Simulation summary

According to HSE06, B on Ge's site in zinc-blende GeSi (F-43m) (ordered model, charge -1) has a radial distance R of the 4 nearest Si atoms from B of 2.10 angstrom and a spring constant along the B–Si axis for each of the 4 nearest Si atoms of 6.1 eV/Å².